| Compound | Space group | Case | Theory | Binding energy of the lowest direct exciton [eV] | Energy of the lowest bright exciton [eV] | Refractive index at 589 nm with excitons |
|---|---|---|---|---|---|---|
| HfMgO₅Si | Cc | 4 GPa | HSE06+BSE | 0.851 | 5.479 | 1.894 |